First-principles data

Within r2SCAN with HSE06's shift, amorphous Nb58Si19Ti16Ge7 oxide (remark: a learned potential made the glass) is found to have a computed Tauc optical gap of 4.309 eV and an index of refraction at 633 nm of 2.005. Within HSE06, the point defect S_O in non-crystalline Al₁₈.₁₈O₆₃.₆₄Zr₁₈.₁₈ (remark: this method missed its lab check; a learned potential made the glass) is found to have a standard deviation of the site distribution of vertical levels for the +1 to +2 transition, referenced to the valence band top of 0.28 eV, a standard deviation of the site distribution of vertical levels for the +1 to 0 transition, referenced to the valence band top of 0.38 eV and a standard deviation of the site distribution of vertical levels for the 0 to +1 transition, referenced to the valence band top of 0.09 eV. amorphous Si23Sb21Ag5Te51 was studied in r2SCAN with HSE06's shift (remark: a learned potential made the glass; this method failed a lab check: Tauc gap, between like materials), where its computed Tauc optical gap equals 0.732 eV. The point defect Nb_Ti in non-crystalline O₆₀Sr₂₀Ti₂₀ was studied in HSE06 (remark: this method failed its lab check; a learned potential made the glass; the carrier often lies away from the defect), where its standard deviation of the thermodynamic transition level ε(0/-1) with respect to the VBM, over sites equals 0.33 eV and its standard deviation of the thermodynamic transition level ε(+1/-1) with respect to the VBM, over sites equals 0.22 eV.